{"formula": "triclinic TiTaSbO6", "sg": "P-1, triclinic", "case": "gap: HSE06, wavelength: 266, period: 100, width: 30, height: 292", "xc": "Meep, on r2SCAN with the gap of HSE06", "WGP extinction ratio at 266 nm [dB]": 21.4, "TM transmittance of the wire-grid polarizer at 266 nm [%]": 46}